Simulation summary

Within HSE06, Rb3FrI4 (space group Cmmm, orthorhombic) is found to have a calculated least direct gap of 4.77 eV, a calculated band gap with spin-orbit coupling of 4.41 eV and a calculated least direct gap with spin-orbit coupling of 4.41 eV.

SnK4O4 (space group P-1, triclinic) was studied in r²SCAN, where its mean Bader basin volume (K) equals 20.6 Å³, its mean Bader basin volume (Sn) equals 14.9 Å³ and its mean Bader basin volume (O) equals 20.0 Å³.